DFT results

Calculations on TaSi3C4 [P3m1] ([0001] axis strained uniaxially by -0.8%) with PBE yield a density of states within about 0.2 eV of the Fermi energy of 0.336 states/eV per atom. With PBE+rVV10L, we obtain for PdNi3Ge2Si2 [Pm] a density of states within about 0.2 eV of the Fermi energy of 0.287 states/eV per atom. With PBE, we obtain for Hf3Zr [Pmm2] (under 2 GPa pressure) a density of states within about 0.2 eV of the Fermi energy of 0.807 states/eV per atom and a mean Fermi speed of 3.312 10⁵ m/s. With r2SCAN, we obtain for NbAl [P-6m2] a density of states within about 0.2 eV of the Fermi energy of 0.582 states/eV per atom and a mean Fermi speed of 5.330 10⁵ m/s. With RPBE+SOC, we obtain for a 2D sheet of TaPtS4 (in-plane ε_xx = ε_yy = +4.5%) a density of states within about 0.2 eV of the Fermi energy of 0.557 states/eV per atom. With vdW-DF, we obtain for RuIr [R-3m] a density of states within about 0.2 eV of the Fermi energy of 1.019 states/eV per atom and a mean Fermi speed of 6.489 10⁵ m/s. With PBE, we obtain for a 2D sheet of SnMoS4 a density of states within about 0.2 eV of the Fermi energy of 0.377 states/eV per atom. With PBE+D3(BJ), we obtain for hexagonal GaTe [P63/mmc] (remark: doubtful) a density of states within about 0.2 eV of the Fermi energy of 0.015 states/eV per atom. In experiments on PtFe (CuAuI type, P4/mmm), the ordered moment is 2.8 μB (for Fe, 300 K, ordered, moment parallel to c, neutron diffraction). With PBE, we obtain for PtFe [Pm-3m] (remark: not the ground state) a density of states within about 0.2 eV of the Fermi energy of 1.358 states/eV per atom, a mean Fermi speed of 3.160 10⁵ m/s, a spin polarization near the Fermi level of -79.73 % and a max. atomic spin moment m_s of 3.031 μ_B. Calculations on TaNbN2 [Pmm2] (sheared by +1.5% between the [100] and [001] axes) with PBE yield a density of states within about 0.2 eV of the Fermi energy of 0.063 states/eV per atom, an energy difference ΔE with respect to the unstrained lattice of 1.776 meV per atom and a shear component of the stress tensor of 3.441 GPa. With r2SCAN+rVV10, we obtain for NbTaAl6 [C2/m] a density of states within about 0.2 eV of the Fermi energy of 0.122 states/eV per atom. With PBEsol, we obtain for HfWTi3C5 [R3m] (-1.5% equibiaxial strain in (0001)) a density of states within about 0.2 eV of the Fermi energy of 0.211 states/eV per atom, an energy difference ΔE with respect to the unstrained lattice of 8.988 meV per atom and an average in-plane stress (σ_xx + σ_yy)/2 (tensile > 0) of -9.437 GPa. With PBEsol, we obtain for CeRu2Si2 [I4/mmm] (-3% uniaxial strain along [100], other dimensions held) a density of states within about 0.2 eV of the Fermi energy of 1.099 states/eV per atom, a max. atomic spin moment m_s of 0.001 μ_B, an energy difference ΔE with respect to the unstrained lattice of 12.20 meV per atom and a uniaxial tensile stress (negative in compression) of -7.684 GPa. With PBEsol, we obtain for LaIrPb3 [I4mm] a density of states within about 0.2 eV of the Fermi energy of 0.355 states/eV per atom, a C11 of 105.1 GPa, a C12 of 38.13 GPa, a C13 of 54.56 GPa, a C33 of 93.12 GPa and a C44 of -10.39 GPa. Calculations on LiAg2H6 [P321] with r2SCAN+D3(BJ) yield a density of states within about 0.2 eV of the Fermi energy of 0.112 states/eV per atom. With revPBE, we obtain for Sn3Ge4C [P3m1] (biaxially strained by -2.25% in the (10-10) plane, cell otherwise fixed) (remark: doubtful) a density of states within about 0.2 eV of the Fermi energy of 0.111 states/eV per atom. Calculations on LiZnAuSn [F-43m] (under 6 GPa pressure) with r2SCAN yield a density of states within about 0.2 eV of the Fermi energy of 0.195 states/eV per atom and a mean Fermi speed of 11.38 10⁵ m/s. With revPBE+SOC, we obtain for SnSiGe2 [R3m] (remark: doubtful) a density of states within about 0.2 eV of the Fermi energy of 0.055 states/eV per atom. With PBE, we obtain for AgV2Sb3 [P-4m2] (keeping the AgHf2Sb3 lattice) (remark: doubtful) a density of states within about 0.2 eV of the Fermi energy of 0.664 states/eV per atom and a spin polarization near the Fermi level of 20.40 %. With r2SCAN, we obtain for CrP [F-43m] a density of states within about 0.2 eV of the Fermi energy of 0.345 states/eV per atom, a mean Fermi speed of 6.271 10⁵ m/s, a spin polarization near the Fermi level of 92.36 % and a max. atomic spin moment m_s of 2.857 μ_B. With PBE+D3(BJ), we obtain for In2B2PSb3 [P3m1] a density of states within about 0.2 eV of the Fermi energy of 0.190 states/eV per atom. Calculations on Fe5Co2PdNi2 [P4/mmm] ([001] axis strained uniaxially by -0.75%) with PBE yield a density of states within about 0.2 eV of the Fermi energy of 1.125 states/eV per atom, a spin polarization near the Fermi level of -74.77 %, a max. atomic spin moment m_s of 2.875 μ_B and a uniaxial tensile stress (negative in compression) of -1.013 GPa. With PBE, we obtain for WCo3 [Pm-3m] a density of states within about 0.2 eV of the Fermi energy of 0.649 states/eV per atom, a mean Fermi speed of 2.402 10⁵ m/s, a spin polarization near the Fermi level of -19.89 % and a max. atomic spin moment m_s of 0.317 μ_B. Calculations on ScAgGe [P-62m] with vdW-DF-C09 yield a density of states within about 0.2 eV of the Fermi energy of 0.184 states/eV per atom. Calculations on B1 YSb with revPBE yield a density of states within about 0.2 eV of the Fermi energy of 0.143 states/eV per atom. Calculations on Cs2LiAsI6 [P4/mmm] (+2% biaxial strain in the (001) plane) with PBE+D3(BJ) yield a density of states within about 0.2 eV of the Fermi energy of 0.388 states/eV per atom. Calculations on ZrTiSi2 [Cmmm] (keeping the NbTiSi2 lattice) with r2SCAN yield a density of states within about 0.2 eV of the Fermi energy of 0.539 states/eV per atom. Calculations on PtAg2H2 [Immm] ([010] axis strained uniaxially by +1.5%) with PBE yield a density of states within about 0.2 eV of the Fermi energy of 0.140 states/eV per atom. With PBEsol, we obtain for NbTiN2 [P4/mmm] (keeping the HfTiN2 lattice) a density of states within about 0.2 eV of the Fermi energy of 0.465 states/eV per atom, a mean Fermi speed of 7.922 10⁵ m/s, a G_VRH of 150.1 GPa, a VRH-averaged elastic modulus E of 375.9 GPa, a C11 of 445.4 GPa and a C12 of 205.3 GPa. With PBE, we obtain for PtSe [Fm-3m] a density of states within about 0.2 eV of the Fermi energy of 0.506 states/eV per atom, a mean Fermi speed of 11.15 10⁵ m/s, a G_VRH of 33.10 GPa, a VRH-averaged elastic modulus E of 91.57 GPa, a C11 of 261.7 GPa and a C12 of 65.65 GPa. With r2SCAN, we obtain for InSbS4 [Cmmm] (remark: doubtful) a density of states within about 0.2 eV of the Fermi energy of 0.149 states/eV per atom. With RPBE, we obtain for NiSi2 [Fm-3m] a density of states within about 0.2 eV of the Fermi energy of 0.307 states/eV per atom and a mean Fermi speed of 6.905 10⁵ m/s.